DFT results

crystal; case; method; remark; result
breakup of surface-bound CH2C(O)CHC(CH2)O into an adsorbed CH2CCHC(CH2)O fragment and one oxygen adatom on the scandium/silicon-terminated (010) face of ScSi (c the shortest axis, b the longest); -; harmonic transition-state theory on optB88-vdW//rev-vdW-DF2; "the same calculation in rev-vdW-DF2 missed its lab check on barriers; the program warned about an electronic state"; log10 of the backward rate constant in s⁻¹ (300 °C, per site at unit coverages) -1.7
dissociation of adsorbed CH3CH2CH3 into CH3CHCH3* and H* on Si-terminated t-WSi2(112) (tetragonal); -; harmonic transition-state theory on RPBE//rev-vdW-DF2; -; "log10 of the backward rate constant in s⁻¹ (300 °C, per site at unit coverages) -6.6; log10 of the reaction probability per collision from the gas (300 °C) -18.1"
*N2H4 + *F → *NH2NH + *HF on Ru(0001); -; harmonic transition-state theory on r2SCAN+rVV10//rev-vdW-DF2; "the same calculation in rev-vdW-DF2 missed its lab check on barriers; a lower minimum than the products' lies just after the saddle"; log10 of the backward rate constant in s⁻¹ (300 °C, per site at unit coverages) 8.8
elementary step Al(CH3)3I* + TiI3* → Al(CH3)2I* + Ti(CH3)I3* on Al-terminated Al3Ti(110); -; harmonic transition-state theory on rev-vdW-DF2; "this method missed its lab check on barriers; an adsorbate has partly split; only an estimate, as no saddle converged"; log10 of the backward rate constant in s⁻¹ (300 °C, per site at unit coverages) 5.5
reaction RhF6* + Si* → RhF5* + SiF* on Si-terminated MnP-type RhSi(011) (axes b < a < c); -; harmonic transition-state theory on RPBE//rev-vdW-DF2; "the path may rise further; only an estimate, as no saddle converged"; log10 of the backward rate constant in s⁻¹ (300 °C, per site at unit coverages) -6.6
the reaction SiH2N(C(CH3)(NCH3))(CH3)* → SiHN(C(CH3)(NCH3))(CH3)* + H* on Rh(111); -; harmonic transition-state theory on rev-vdW-DF2; "this method missed its lab check on barriers; no saddle was found on the path; a reactant or product has no intact minimum"; log10 of the backward rate constant in s⁻¹ (300 °C, per site at unit coverages) 11.8
elementary step N2* → 2 N* on the Si termination of tetragonal MoSi2(112) at a precoverage of 9.7 N nm⁻²; A = 1.24 nm²; harmonic transition-state theory on RPBE//rev-vdW-DF2; "the surface itself rearranges; the layer rearranges into a lower form than its reference; the layer has a lower arrangement that the search missed; may include a further rebuilding of the surface"; log10 of the backward rate constant in s⁻¹ (300 °C, per site at unit coverages) -2.9
elementary step SiFI2* → SiI2* + F* over the silicon-terminated (021) facet of C49-phase TiSi2 (axis convention a < c < b); -; harmonic transition-state theory on optB88-vdW//rev-vdW-DF2; "the same calculation in rev-vdW-DF2 missed its lab check on barriers; an adsorbate has partly split; the surface itself rearranges; only an estimate, as no saddle converged"; log10 of the backward rate constant in s⁻¹ (300 °C, per site at unit coverages) 6.0
the reaction Al(CH3)3* + TiI4* → Al(CH3)3I* + TiI3* on Al-terminated γ-TiAl(110); -; harmonic transition-state theory on rev-vdW-DF2; "this method missed its lab check on barriers; the saddle is only one stage's, and another may be higher; DFT didn't follow the whole path"; log10 of the backward rate constant in s⁻¹ (300 °C, per site at unit coverages) 3.0
splitting of molecularly adsorbed H2 into 2 H adatoms on Al/Rh-terminated RhAl(110); -; harmonic transition-state theory on RPBE//rev-vdW-DF2; it probably has a faster way to split; "log10 of the backward rate constant in s⁻¹ (300 °C, per site at unit coverages) 9.3; log10 of the reaction probability per collision from the gas (300 °C) 0.0"
surface step Al(C2H5)2* + IrF6* → Al(C2H5)2F* + IrF5* on the Al/Ir-terminated (110) face of IrAl; -; harmonic transition-state theory on RPBE//rev-vdW-DF2; -; log10 of the backward rate constant in s⁻¹ (300 °C, per site at unit coverages) -13.9
the reaction N2H4* + F* → NH2NH* + HF* on Mo(110) precovered with 7.1 F per nm²; 1.12 nm² cell; harmonic transition-state theory on RPBE//rev-vdW-DF2; "the layer rearranges into a higher form than its reference, and a lower one may exist; an adsorbed state may be short-lived"; log10 of the backward rate constant in s⁻¹ (300 °C, per site at unit coverages) 9.7